First-principles data

Formula, Symmetry, System, Theory, Remark, Result
4H-SiC, P6_3mc, "Ru interstitial (Ru_i), μ_tot(q = 0) = 0 μB, μ_tot(q = -1) = 1 μB", HISS, "one charge is never the lowest (negative U); such barriers missed their lab check, and real ones can be far lower", classical capture barrier from the configuration-coordinate curves (electron capture at charge 0) 0.05 eV; Marcus capture barrier (electron capture at charge 0) 0.04 eV; Marcus capture barrier (hole capture at charge -1) 1.11 eV
rhombohedral perovskite LaAlO3, -, "Hf-vacancy pair (Hf_Al–Va_La), in the q = -2 charge state", DFT (r2SCAN), -, "Bader charge of O (mean over 3 atoms 3.3 Å from the defect's centre, the lower in value of 2 sorts there) -1.54 e; Bader charge of O (one atom 3.3 Å from the defect's centre, the higher in value of 2 sorts there) -1.47 e; Bader charge of O (one atom 3.4 Å from the defect's centre) -1.47 e; Bader charge of O (one atom 4.1 Å from the defect's centre) -1.56 e; Bader charge of O (one atom 4.2 Å from the defect's centre) -1.55 e; Bader charge of O (one atom 4.3 Å from the defect's centre) -1.55 e"
"SiH3SiH2 on the (10-15) face of ruthenium precovered by N,N′-dimethylacetamidinate at 2.4 per nm²", -, "1.69 nm² cell, Me-amd: N,N'-dimethylacetamidinate", rev-vdW-DF2, an adsorbate has partly split; an adsorbed state may be short-lived, shortest bond from adsorbate Si to surface Ru 2.32 Å; shortest bond from adsorbate H to surface Ru 1.70 Å; longest Si-H bond length within the adsorbate 1.79 Å; Si-Si bond length within the adsorbate 2.90 Å
corundum (Al2O3), -, "Ca-Zr pair (Ca_Al–Zr_Al), lowest formation energy configuration for each q", DD-r²SCAN, the supercell may bias an open shell's anisotropy; not checked against measurements, "slope of the formation energy with tensile biaxial strain in the (001) plane (charge -1, Fermi level at the valence band top) -930 meV/%; slope of the formation energy with tensile strain under uniaxial stress along [100] (charge -1, Fermi level at the valence band top) -328 meV/%"